When Mg5PtIn [P4/mmm] is calculated with r2SCAN, the shear modulus is 32.8 GPa, the Young's modulus is 82.7 GPa, the Poisson ratio is 0.26, the density is 4.88 g/cm³, the hydrostatic bulk modulus is 56.9 GPa and the universal anisotropy index is 0.83.